{"compound": "BiMnCaSrO6", "space_group": "Cm", "method": "AM05", "remark": "doubtful: it includes the strain energy of another functional's geometry", "formation energy [eV/atom]": -2.0}
{"compound": "Ba4SrPbCa2Se6S2", "space_group": "P1", "method": "PBEsol", "formation energy [eV/atom]": -1.9}